formula	symmetry	system	functional	electron-phonon coupling constant
Nb4V2Si5	Ibam	-	linear response in r2SCAN	0.57
BaLaPd2As2	P-3m1	-	linear response in r2SCAN	0.27
Ti2GaC MAX phase	P6_3/mmc	-	linear response in r2SCAN	0.19
NdNiSi2	Cmcm	-	linear response in r2SCAN	0.389
Sc3GeSe2	Immm	-	linear response in r2SCAN	0.22
YZr4Ru5	P4/mmm	-	linear response in r2SCAN	0.12
TaV2C	Cmcm	-	linear response in r2SCAN	0.22
LaPd5	P6/mmm	-	linear response in PBEsol	0.58
famatinite-type Cu3AsSe4	-	-	linear response in r2SCAN	0.23
Sc5CO5	C2/m	-	linear response in r2SCAN	0.259
Nb4GaGeC2	P-6m2	-	linear response in r2SCAN	0.41
Y3Cu6Sn5	Immm	-	linear response in r2SCAN	0.28
dizirconium silicide (Zr2Si)	I4/mcm	-	linear response in r2SCAN	0.22
Ti5VC5	C2/m	-	linear response in r2SCAN	0.37
LaMoGe3	P6_3/mmc	-	linear response in r2SCAN	1.25
Ni5Al2Ge	Cmmm	spin-orbit: if heavy	linear response in r2SCAN	0.26
Sc8As4Se3	C2/m	-	linear response in r2SCAN	0.28
Dy2NiAs2	P6_3/mmc	-	linear response in r2SCAN	0.22
Ni3RuSi2	Pmc2_1	-	linear response in r2SCAN	0.24
BaIn	Cmcm	-	linear response in r2SCAN	0.27
Sc4S3	R-3m	spin-orbit: if heavy	linear response in r2SCAN	0.37
dysprosium monoselenide (DySe)	Fm-3m	-	linear response in r2SCAN	0.94
Ti6C3O2	C2/m	-	linear response in r2SCAN	0.27
Ti3Si2	P4/mbm	-	linear response in r2SCAN	0.32
famatinite-type Cu3SbSe4	-	-	linear response in r2SCAN	0.21
TiNb4Mo3	Pmmm	-	linear response in r2SCAN	0.67
Sr2Ag5Zn5	Pmmm	-	linear response in r2SCAN	0.50
Mg2ZrIn3	P4/mmm	spin-orbit: if heavy	linear response in r2SCAN	0.642
Ti3VC4	R-3m	spin-orbit: if heavy	linear response in r2SCAN	0.49
Tb3Ag3Ga8	Immm	-	linear response in r2SCAN	0.24
LaNi2Al3	P6/mmm	spin-orbit: if heavy	linear response in r2SCAN	0.57
NbCuSi	P4/nmm	-	linear response in r2SCAN	0.12